Task: estimate the RPBE + transition-state theory with r²SCAN vibrations result for the hafnium silicide HfSi [Pnma] (off-stoichiometric, +0.2 at.% Si) (remark: the same calculation in r2SCAN missed its lab check on diffusion in compounds; a lower path may exist).
Answer: Arrhenius activation energy at 300 °C of the net-transport (not tracer) diffusivity of Hf (along b) 3.06 eV, log10 of the net-transport (not tracer) diffusivity of Hf in cm²/s at 100 °C (along b) -46.7, log10 of the net-transport (not tracer) diffusivity of Hf in cm²/s at 300 °C (along b) -32.3 and log10 of the net-transport (not tracer) diffusivity of Hf in cm²/s at 400 °C (along b) -28.3

Task: estimate the RPBE + transition-state theory with r²SCAN vibrations result for the hafnium silicide Hf₂Si [I4/mcm] (off-stoichiometric, +0.2 at.% Hf) (remark: the same calculation in r2SCAN missed its lab check on diffusion in compounds; a lower path may exist).
Answer: Arrhenius activation energy at 300 °C of the net-transport (not tracer) diffusivity of Hf (along c) 2.31 eV, log10 of the net-transport (not tracer) diffusivity of Hf in cm²/s at 100 °C (along c) -34.6, log10 of the net-transport (not tracer) diffusivity of Hf in cm²/s at 300 °C (along c) -23.7 and log10 of the net-transport (not tracer) diffusivity of Hf in cm²/s at 400 °C (along c) -20.7

Task: estimate the PBEsol + transition-state theory with r²SCAN vibrations result for HfAl intermetallic [Cmcm] (off-stoichiometric, +0.2 at.% Al) (remark: the same calculation in r2SCAN missed its lab check on diffusion in compounds; a lower path may exist).
Answer: Arrhenius activation energy at 300 °C of the net-transport (not tracer) diffusivity of Hf (along a) 3.92 eV, log10 of the net-transport (not tracer) diffusivity of Hf in cm²/s at 100 °C (along a) -55.6, log10 of the net-transport (not tracer) diffusivity of Hf in cm²/s at 300 °C (along a) -37.4 and log10 of the net-transport (not tracer) diffusivity of Hf in cm²/s at 400 °C (along a) -32.2